Computed values

Formula & Symmetry & System & Theory & CBM depth below vacuum [eV] \\
\hline
(100)-oriented ordered Si$_{0.5}$Ge$_{0.5}$ surface & Ama2 & H-capped slab of thickness 7.8 Å & DFT (LDA) & 3.6 \\
ordered Hf$_{0.5}$Zr$_{0.5}$NCl & R3m & nanosheet, 3-layer stack & PBE+D3(BJ) & 4.6 \\
Ge4Si & C2/m & (100) surface, 17.2 Å film, hydrogen-capped & vdW-DF & 3.8 \\
CaMg2Sb2 & - & (0001) film, about 8 Å thick, with Zn for the outermost Mg & DFT-PBEsol & 4.9 \\